At the HSE06 on r2SCAN geometries level, a Ga atom (bonded to 4 O at 1.81 to 1.90 Å) (the higher in coupling of 2 such) in low-density a-InGaZnO4 (ρ = 4.75 g/cm³) (defect-free, quenched sample 6) (remark: such values missed their lab check; a learned potential made the glass) shows a quadrupole coupling C_Q of ⁷¹Ga of 19.2 MHz.